{"formula": "rutile GeO2", "sg": "P42/mnm", "case": "neutral O interstitial, 48-atom cell, Ge-rich", "xc": "r2SCAN", "E_form [eV]": 6.9}
{"formula": "monoclinic Si5GeN8", "sg": "No. 6", "case": "neutral vacant silicon site (site 5 of 5), 28-atom cell, from the pure elements", "xc": "PBE", "E_form [eV]": 11.2}
{"formula": "NbWSe2S2", "sg": "P3m1", "case": "neutral Nb vacancy, 24-atom cell, from the pure elements", "xc": "PBE+D3(BJ)", "E_form [eV]": 4.7}
{"formula": "trigonal HfReSi", "sg": "No. 157", "case": "neutral vacant silicon site (9-fold site), 27-atom cell, from the pure elements", "xc": "optB88-vdW", "remark": "doubtful: it includes the strain energy of another functional's geometry", "E_form [eV]": 3.8}
{"formula": "tetragonal Hf3Si2", "sg": "No. 127", "case": "neutral vacant silicon site, 30-atom cell, Hf-rich", "xc": "PET-OMAD-S (machine-learned potential)", "E_form [eV]": 1.0}
{"formula": "trigonal TaWMo2N4", "sg": "No. 156", "case": "neutral vacant nitrogen site (next to 1 Mo and 3 Ta), 32-atom cell, from the pure elements", "xc": "MACE-MPA-0 (machine-learned potential)", "E_form [eV]": 1.9}
{"formula": "rhombohedral CdHgSSe", "sg": "No. 160", "case": "neutral native cadmium interstitial, 28-atom cell, from the pure elements", "xc": "r2SCAN", "remark": "doubtful: it includes the strain energy of another functional's geometry", "E_form [eV]": 0.8}
{"formula": "trigonal GaAl2As3", "sg": "No. 156", "case": "neutral vacant gallium site, under +1% of biaxial strain in the (0001) plane ({111} on the underlying cubic axes), 54-atom cell, from the pure elements", "xc": "PET-OMat-S+D3(BJ) (machine-learned potential)", "E_form [eV]": 3.4}
{"formula": "gamma-LiAlO2", "case": "neutral lithium-on-aluminum antisite, 32-atom cell, from the pure elements", "xc": "PBEsol", "E_form [eV]": 8.1}
{"formula": "Ge2SiN4", "sg": "R3m", "case": "neutral N vacancy (site 3 of 4), 28-atom cell, from the pure elements", "xc": "LDA", "remark": "doubtful: it includes the strain energy of another functional's geometry", "E_form [eV]": 3.1}
{"formula": "trigonal CaAlAs", "sg": "No. 156", "case": "neutral vacant arsenic site, 27-atom cell, from the pure elements", "xc": "PBEsol", "E_form [eV]": 2.3}
{"formula": "orthorhombic InGaAl2N4", "sg": "No. 25", "case": "neutral vacant gallium site, 32-atom cell, from the pure elements", "xc": "PBE+D3", "remark": "doubtful: it includes the strain energy of another functional's geometry", "E_form [eV]": 7.2}
{"formula": "rhombohedral SnGeSeTe", "sg": "No. 160", "case": "neutral copper in an interstitial position, 28-atom cell, from the pure elements", "xc": "PET-MAD-S 1.6 (machine-learned potential)", "E_form [eV]": 1.0}
{"formula": "trigonal CdSnMoO6", "sg": "No. 149", "case": "neutral vacant oxygen site, 27-atom cell, from the pure elements", "xc": "PW91", "remark": "doubtful: it includes the strain energy of another functional's geometry", "E_form [eV]": 3.4}
{"formula": "trigonal InGa5As2Sb4", "sg": "No. 156", "case": "neutral vacant antimony site (site 4 of 4), 36-atom cell, from the pure elements", "xc": "r²SCAN+D4", "remark": "doubtful: it includes the strain energy of another functional's geometry", "E_form [eV]": 3.3}
{"formula": "Ga2PAs", "sg": "P3m1", "case": "neutral As interstitial, 36-atom cell, from the pure elements", "xc": "PBEsol", "E_form [eV]": 3.3}
{"formula": "hexagonal SnGe3", "sg": "No. 186", "case": "neutral vacant germanium site (next to 4 Ge), 32-atom cell, Sn-rich", "xc": "revTPSS", "remark": "doubtful: it includes the strain energy of another functional's geometry", "E_form [eV]": 1.1}
{"formula": "wurtzite ZnSe", "case": "neutral lithium in an interstitial position, 36-atom cell, Se-rich", "xc": "PBE", "remark": "doubtful", "E_form [eV]": 0.5}
{"formula": "orthorhombic LiMg14Sn", "sg": "No. 38", "case": "neutral lithium-on-magnesium antisite (site 7 of 7), 32-atom cell, from the pure elements", "xc": "r2SCAN", "E_form [eV]": -0.2}
{"formula": "trigonal Ga2SeS", "sg": "No. 156", "case": "neutral sulfur-on-selenium antisite (site 1 of 2), 32-atom cell, from the pure elements", "xc": "PBE+D3", "remark": "doubtful: it includes the strain energy of another functional's geometry", "E_form [eV]": -0.4}
{"formula": "orthorhombic TaWSi4", "sg": "No. 65", "case": "neutral silicon-on-tungsten antisite, 36-atom cell, from the pure elements", "xc": "PBE", "remark": "doubtful: it includes the strain energy of another functional's geometry", "E_form [eV]": 3.8}
{"formula": "orthorhombic BaSnO3", "sg": "No. 65", "case": "neutral vacant barium site, under -1.2% of biaxial strain in the (110) plane, 30-atom cell, from the pure elements", "xc": "r2SCAN", "remark": "doubtful: it includes the strain energy of another functional's geometry", "E_form [eV]": 10.0}
{"formula": "rhombohedral BaB6", "sg": "No. 166", "case": "neutral oxygen in an interstitial position, under +3% of biaxial strain in the (111) plane, 28-atom cell, Ba-rich", "xc": "PBE", "remark": "doubtful: it includes the strain energy of another functional's geometry", "E_form [eV]": -1.6}
{"formula": "PtCuAl4", "sg": "I422", "case": "neutral Al vacancy, 24-atom cell, from the pure elements", "xc": "SevenNet-0 (machine-learned potential)", "E_form [eV]": 0.7}
{"formula": "orthorhombic Ga5Al2Sb7", "sg": "No. 44", "case": "neutral vacant antimony site (site 4 of 4), 28-atom cell, from the pure elements", "xc": "r2SCAN", "remark": "doubtful: it includes the strain energy of another functional's geometry", "E_form [eV]": 3.1}
{"formula": "orthorhombic NbTaTi2Si4", "sg": "No. 47", "case": "neutral niobium-on-silicon antisite (site 2 of 2), 32-atom cell, from the pure elements", "xc": "r2SCAN", "E_form [eV]": 1.0}
{"formula": "rocksalt HfN", "case": "neutral boron in an interstitial position, 54-atom cell, Hf-rich", "xc": "r²SCAN+rVV10", "remark": "doubtful: it includes the strain energy of another functional's geometry", "E_form [eV]": 3.6}
{"formula": "trigonal SnGeSe4", "sg": "No. 164", "case": "neutral selenium-on-germanium antisite, 24-atom cell, from the pure elements", "xc": "MACE-MPA-0 (machine-learned potential)", "remark": "doubtful: it includes the strain energy of another functional's geometry", "E_form [eV]": 0.9}
{"formula": "CuPt-type Ga2AsSb", "case": "neutral vacant arsenic site, 28-atom cell, from the pure elements", "xc": "MACE-MPA-0 (machine-learned potential)", "E_form [eV]": 2.0}
{"formula": "orthorhombic Hg2ZnSeTe2", "sg": "No. 44", "case": "neutral selenium-on-mercury antisite (next to 4 Te), 30-atom cell, from the pure elements", "xc": "PET-OMAD-S (machine-learned potential)", "E_form [eV]": 1.4}
{"formula": "trigonal Ga5AlP6", "sg": "No. 156", "case": "neutral phosphorus-on-gallium antisite (site 2 of 5), 36-atom cell, from the pure elements", "xc": "PBE", "E_form [eV]": 2.6}
{"formula": "antifluorite Mg2Si", "case": "neutral vacant magnesium site, 24-atom cell, Si-rich", "xc": "r2SCAN", "remark": "doubtful", "E_form [eV]": 1.8}